Calculated properties

Formula & Space group & Theory & DOS at the Fermi level [per eV per atom] \\
\hline
LiPdRuSi & F$\bar{4}$3m & r²SCAN & 0.28 \\
Pd$_{12}$TaZr$_{3}$ & P4/mmm & r²SCAN & 0.54 \\
Ga$_{2}$Hf$_{2}$Ir & P4/mnc & r²SCAN & 0.13 \\
PtTaTe$_{2}$ & P2$_{1}$/c & r2SCAN+rVV10 & 0.53 \\
Pr7C3Br10 & P-1 & r2SCAN+rVV10 & 0.14 \\
Ag3SnTe4 & I-42m & r2SCAN+rVV10 & 0.52 \\
As$_{2}$BaInK$_{2}$ & Pmc2$_{1}$ & r2SCAN+rVV10 & 0.22 \\
AsSn$_{3}$Ta$_{12}$ & Pmmm & r²SCAN & 0.99 \\
CdPPd$_{5}$ & P4/mmm & r²SCAN & 0.30 \\
LaAu2Al & Pnma & r²SCAN & 0.61 \\
AsPd$_{2}$Sn & P2$_{1}$/c & r²SCAN & 0.39 \\
F$_{3}$Zn & Pm$\bar{3}$m & r²SCAN & 0.37 \\
AlCuFe$_{2}$ & F$\bar{4}$3m & r²SCAN & 0.47 \\
Sn$_{5}$Yb$_{3}$ & Cmcm & r²SCAN & 0.54 \\
La2IrSn2 & C2/m & r²SCAN & 0.45 \\
BaBi$_{2}$Rh & Cmcm & r2SCAN+rVV10 & 0.46 \\